DFT-PBEsol run on Hf6GaP2 (P-62m), (10-10) surface, 12.3 Å film finished: γ_surf = 2.03 J/m^2
SevenNet-0 (machine-learned potential) run on cubic MgZrPtAg (F-43m), (1 1 0)-oriented surface, 7.0 Å thin film finished: γ_surf = 1.01 J/m^2
PET-OMat-S (machine-learned potential) run on InGaP2 (P3m1), (11-20) surface, 6.0 Å film finished: γ_surf = 0.57 J/m^2
HISS run on La3Ni7Cu2 (C2/m), (100) surface, 4.1 Å film (remark: doubtful: it includes the strain energy of another functional's geometry) finished: γ_surf = 1.23 J/m^2
DFT (LDA) run on monoclinic VTaO4 (P2_1/c), (0 1 0)-oriented surface, 4.7 Å thin film finished: γ_surf = 1.56 J/m^2
BLYP run on hexagonal Ru2Co (P-6m2), (11-20)-oriented surface, 4.0 Å thin film (remark: doubtful: it includes the strain energy of another functional's geometry) finished: γ_surf = 2.30 J/m^2
DFT-PBEsol run on Rb2SnZn2Te4 (C2/m), (010) surface, 4.4 Å film finished: γ_surf = 0.25 J/m^2
DFT-PBEsol run on Hf2TiC2 (C2/m), (001) surface, 11.7 Å film finished: γ_surf = 2.24 J/m^2
SevenNet-l3i5 (machine-learned potential) run on Pt5Al (C2/m), (110) surface, 10.9 Å film finished: γ_surf = 1.57 J/m^2
rMS-RPBEl run on hexagonal V4AuSiC2 (P-6m2), (11-20)-oriented surface, 5.8 Å thin film (remark: doubtful: it includes the strain energy of another functional's geometry) finished: γ_surf = 2.59 J/m^2
DFT-PBEsol run on tetragonal Ni2Cu (I4_1/amd), (1 0 1)-oriented surface, 10.3 Å thin film finished: γ_surf = 2.53 J/m^2
DFT-r2SCAN run on orthorhombic TiTa2Mo (Immm), (0 1 0)-oriented surface, 6.9 Å thin film finished: γ_surf = 2.46 J/m^2
DFT-PBEsol run on Hf5MoRu4 (P4/mmm), (110) surface, 4.5 Å film finished: γ_surf = 2.32 J/m^2
DFT-r2SCAN run on monoclinic La2Ni3Si2 (C2/m), (0 0 1)-oriented surface, 11.9 Å thin film finished: γ_surf = 1.42 J/m^2
DFT-r2SCAN run on NaRhS2 (P-3m1), (11-20) surface, 9.0 Å film finished: γ_surf = 1.12 J/m^2
DFT-PBEsol run on rhombohedral Sn4SbP2 (R-3m), (11-20)-oriented surface, 10.2 Å thin film finished: γ_surf = 0.52 J/m^2